Computed values

Compound & System & Functional & Remark & Transition-state energy relative to the separately adsorbed reactants [eV] \\
\hline
RuCl$_{2}$* + H* → RuCl* + HCl* on RuAl(110) (Al/Ru termination) & - & r2SCAN+rVV10//rev-vdW-DF2 & the same calculation in rev-vdW-DF2 missed its lab check; the barrier may be too low, as DFT didn't follow the whole path; the saddle is mainly another motion than the bond's breaking; the slab's lower magnetic state isn't used & 2.22 \\
reaction Rh(cod)(Cp)* + H* → Rh(cod)* + CpH* on Rh(100) & cod: 1,5-cyclooctadiene & RPBE//rev-vdW-DF2 & the path may rise further; only an estimate, as no saddle converged & 0.20 \\
reaction Ru(chd)(CO)3* + O* → Ru(cyclo[CH2CHCHCHCHCH])(CO)3* + OH* on Ru(10-15) precovered with 5.9 O per nm² & 1.69 nm² cell, chd: 1,3-cyclohexadiene & rev-vdW-DF2 & this method missed its lab check on clean surfaces' barriers; a ligand is bound by another atom than usual; the layer rearranges into a higher form than its reference, and a lower one may exist; an adsorbed state may be short-lived; the search may have missed a lower arrangement of the layer & 1.27 \\
reaction AlH$_{3}$* + NiCl$_{2}$* → AlH$_{3}$Cl* + NiCl* on the Al-terminated Ni$_{2}$Al$_{3}$(10-11) surface & - & rev-vdW-DF2 & this method missed its lab check & 0.56 \\
reaction Hf(N(CH3)2)3(Cp)* + H* → Hf(N(CH3)2)3* + CpH* on Hf/N-terminated HfN(100) & - & rev-vdW-DF2 & this method missed its lab check; the path may rise further; only an estimate, as no saddle converged & 2.66 \\
the reaction hfac* + NH3* → Hhfac* + NH2* on Ir(100) & Hhfac: hexafluoroacetylacetone (enol), hfac: hexafluoroacetylacetonate & optB88-vdW//rev-vdW-DF2 & the same calculation in rev-vdW-DF2 missed its lab check; a lower minimum lies just before the saddle & 0.90 \\
H transfer from adsorbed N$_{2}$H$_{4}$ to adsorbed acac, giving Hacac* + NH$_{2}$NH*, on Pt(111) & Hacac: acetylacetone (enol), acac: acetylacetonate & RPBE//rev-vdW-DF2 & a lower minimum lies just before the saddle & 0.44 \\
the reaction NiCp(NO)* + O* → Ni(NO)* + cyclo[CH(O)CHCHCHCH]* on Ni(111) & - & rev-vdW-DF2 & this method missed its lab check; the barrier may be too low, as DFT didn't follow the whole path; only an estimate, as no saddle converged & 2.13 \\